Simulation summary

## Ca4YZn5 (P4/mmm)
DFT (r2SCAN) results
plasma energy: 4.91 eV
root-mean-square Fermi velocity: 6.01 ×10⁵ m/s
λ × ρ_0: 13.0 ×10⁻¹⁶ Ω m²
lowest plasma frequency ω_p: 4.54 eV
maximum plasma frequency: 5.09 eV
ρ_0λ along the best axis: 12.0 ×10⁻¹⁶ Ω m²

## Sc5Se4S (Immm)
DFT (r2SCAN) results
plasma energy: 5.21 eV
root-mean-square Fermi velocity: 5.86 ×10⁵ m/s
λ × ρ_0: 11.2 ×10⁻¹⁶ Ω m²
lowest plasma frequency ω_p: 4.77 eV
maximum plasma frequency: 5.76 eV
ρ_0λ along the best axis: 9.68 ×10⁻¹⁶ Ω m²